First-principles data

| formula | symmetry | functional | result |
|---|---|---|---|
| actinium iron technetium oxide (AcFeTcO6) | No. 149 | r2SCAN+U | electron effective mass m_n* (density of states) 5.9 m_0; effective conduction band density of states (300 K) 3.6e+20 per cm³; energy difference from the first conduction band to the next with the same spin 0.14 eV; valence-band hole effective mass 4.7 m_0; m_dh* 6.5 m_0; hole effective density of states (Nv) at 300 K 4.2e+20 per cm³ |
| strontium iron scandium oxide (Sr3FeScO6) | No. 167 | r2SCAN+U | electron effective mass m_n* (density of states) 20 m_0; effective conduction band density of states (300 K) 2.3e+21 per cm³; energy difference from the first conduction band to the next with the same spin 0.27 eV; valence-band hole effective mass 48 m_0; m_dh* 22 m_0; hole effective density of states (Nv) at 300 K 2.6e+21 per cm³ |
| Yb2O2(SO4) | No. 15 | r2SCAN meta-GGA | electron effective mass m_n* (density of states) 9.7 m_0; effective conduction band density of states (300 K) 7.5e+20 per cm³; energy difference from the first conduction band to the next with the same spin 0.00 eV; valence-band hole effective mass 3.3 m_0; m_dh* 3.8 m_0; hole effective density of states (Nv) at 300 K 1.9e+20 per cm³ |
| SrBiO(BO3) | No. 12 | r2SCAN meta-GGA | electron effective mass m_n* (density of states) 0.93 m_0; effective conduction band density of states (300 K) 2.2e+19 per cm³; energy of the next conduction band above the lowest one 1.27 eV; valence-band hole effective mass 3.8 m_0; m_dh* 10 m_0; hole effective density of states (Nv) at 300 K 8.4e+20 per cm³ |
| K2OsBr2Cl4 | No. 12 | r2SCAN+rVV10 | electron effective mass m_n* (density of states) 5.9 m_0; effective conduction band density of states (300 K) 3.6e+20 per cm³; energy difference from the first conduction band to the next with the same spin 0.01 eV; valence-band hole effective mass 3.2 m_0; m_dh* 2.8 m_0; hole effective density of states (Nv) at 300 K 1.2e+20 per cm³ |
| Ag2InAsS4 | No. 1 | r2SCAN meta-GGA | electron effective mass m_n* (density of states) 1.3 m_0; effective conduction band density of states (300 K) 3.7e+19 per cm³; energy of the next conduction band above the lowest one 0.64 eV; valence-band hole effective mass 1.0 m_0; m_dh* 2.0 m_0; hole effective density of states (Nv) at 300 K 7.2e+19 per cm³ |
| potassium lithium mercury sulfide (KLiHgS2) | No. 119 | r2SCAN meta-GGA | electron effective mass m_n* (density of states) 0.24 m_0; effective conduction band density of states (300 K) 2.9e+18 per cm³; energy of the next conduction band above the lowest one 2.49 eV; valence-band hole effective mass 0.76 m_0; m_dh* 1.2 m_0; hole effective density of states (Nv) at 300 K 3.4e+19 per cm³ |
| NpPuO5 | C2/c | r2SCAN meta-GGA | electron effective mass m_n* (density of states) 6.6 m_0; effective conduction band density of states (300 K) 4.2e+20 per cm³; energy difference from the first conduction band to the next with the same spin 0.06 eV; separation between the spin-up and spin-down conduction band minima 0.98 eV; valence-band hole effective mass 4.1 m_0; m_dh* 2.5 m_0 |
| KFeAsF6 | C2 | r2SCAN+U | electron effective mass m_n* (density of states) 1.9 m_0; effective conduction band density of states (300 K) 6.3e+19 per cm³; energy difference from the first conduction band to the next with the same spin 0.32 eV; separation between the spin-up and spin-down conduction band minima 0.03 eV; m_dh* 30 m_0; hole effective density of states (Nv) at 300 K 4.2e+21 per cm³ |
| C5H6O3 | No. 14 | r2SCAN+rVV10 | electron effective mass m_n* (density of states) 15 m_0; effective conduction band density of states (300 K) 1.5e+21 per cm³; energy of the next conduction band above the lowest one 0.00 eV; valence-band hole effective mass 8.0 m_0; m_dh* 9.8 m_0; hole effective density of states (Nv) at 300 K 7.7e+20 per cm³ |
| potassium sodium selenide (K3NaSe4) | No. 71 | r2SCAN+rVV10 | electron effective mass m_n* (density of states) 1.7 m_0; effective conduction band density of states (300 K) 5.3e+19 per cm³; energy of the next conduction band above the lowest one 0.19 eV; valence-band hole effective mass 1.6 m_0; m_dh* 1.7 m_0; hole effective density of states (Nv) at 300 K 5.4e+19 per cm³ |
| C5H5Cl2Ru | No. 15 | r2SCAN+rVV10 | electron effective mass m_n* (density of states) 13 m_0; effective conduction band density of states (300 K) 1.2e+21 per cm³; energy of the next conduction band above the lowest one 0.00 eV; valence-band hole effective mass 22 m_0; m_dh* 22 m_0; hole effective density of states (Nv) at 300 K 2.6e+21 per cm³ |